When barium-doped ZrO2 in the polar Pca2_1 phase, Ba on 3.12% of cation sites with compensating V_O on 1.56% of O sites (stress-free, one quasi-random Zr31BaO63 cell) is calculated with r2SCAN+rVV10, the effective coordination number of Ba is 7.0, the mean bond length of Ba is 2.599 Å, the effective coordination number of Zr is 6.6, the mean bond length of Zr is 2.143 Å, the effective coordination number of O is 3.3 and the mean bond length of O is 2.143 Å.